{"compound": "monoclinic HfO₂ (P21/c) (100) surface", "system": "with water at a chemical potential of -1.0 eV from a free molecule's energy at 0 K, lowest termination found", "method": "r2SCAN+rVV10", "remark": "not checked against measurements", "water coverage [H2O per nm²]": 7.4}
{"compound": "the (100) surface of antipolar orthorhombic (Pbca) Hf0.5Zr0.5O2", "system": "long axis a, with water at a chemical potential of -1.0 eV from a free molecule's energy at 0 K, lowest termination found", "method": "r2SCAN+rVV10", "remark": "not checked against measurements", "water coverage [H2O per nm²]": 7.5}